Calculated properties

* Hf₅Co₂Sb in Fmmm, No. 69, Zr atom occupying a Hf lattice site (ZrHf) (3-fold site), 1 in every 20 substituted: PET-OMAD-S (machine-learned potential) substitution energy -0.08 eV
* Pt₃Se₄Te₂ in R3, No. 146, Sb atom occupying a Te lattice site (SbTe) (site 2 of 2), 1 in every 8 substituted: rev-vdW-DF2 substitution energy -0.11 eV
* HfCuSn in P31m, No. 157, Li atom occupying a Cu lattice site (LiCu), 1 in every 9 substituted: PET-MAD-S 1.6 (machine-learned potential) substitution energy -0.30 eV
* Na2MnTiS4 in P2/m, Fe substituting for Mn, 1 in 4: r2SCAN+rVV10 (remark: doubtful: it includes the strain energy of another functional's geometry) substitution energy 1.32 eV
* NbRh in P4/mmm, Sb substituting for Rh, 1 in 16: optB88-vdW (remark: doubtful: it includes the strain energy of another functional's geometry) substitution energy 0.76 eV
* La2Ag3CuAl4 in C222, Sr substituting for La, 1 in 6: DFT (PBEsol) substitution energy 0.60 eV
* In₆AlPAs₆ in Imm2, No. 44, Si atom occupying an As lattice site (SiAs) (site 3 of 3), 1 in every 12 substituted: DFT (r2SCAN) substitution energy 1.79 eV
* TlAuSe in C2/m, No. 12, Bi atom occupying a Se lattice site (BiSe), 1 in every 12 substituted: r2SCAN+SOC (remark: doubtful: it includes the strain energy of another functional's geometry) substitution energy 1.41 eV